DFT results

DFT-r2SCAN gives half-Heusler LiAuSb (110) a surface energy γ of 0.65 J/m2.
r²SCAN+rVV10 gives the (001) surface of NbSiSb [P4/nmm] a surface energy γ of 1.14 J/m2.
DFT-r2SCAN gives the (001) surface of Li2Sr2Ta3O10 [I4/mmm] (another cut) a surface energy γ of 1.35 J/m2.
DFT-r2SCAN gives Ca2AgSi (100) [C2/m] a surface energy γ of 0.52 J/m2.
DFT-PBE gives Ba2La4Rh11 (0001) [P-3m1] a surface energy γ of 0.21 J/m2.
DFT-r2SCAN gives Ba2Rh5B4 (113) [Fddd] a surface energy γ of 1.23 J/m2.
DFT-r2SCAN gives ScZrOs2 (111) [Fm-3m] a surface energy γ of 2.75 J/m2.
r²SCAN+rVV10 predicts that the (0001) surface of Y2HgSe4 [P-3m1] has a surface energy γ of 0.39 J/m2.
r²SCAN+rVV10 predicts that the (01-11) surface of Cd2SF2 [P-3m1] has a surface energy γ of 0.57 J/m2.
DFT-r2SCAN gives the (001) surface of LaIrSi2 [Cmcm] a surface energy γ of 1.33 J/m2.
r²SCAN+rVV10 gives Pt5AgP (001) [P4/mmm] a surface energy γ of 1.56 J/m2.
r²SCAN+rVV10 gives InAlS3 (100) [Pnnm] a surface energy γ of 0.12 J/m2.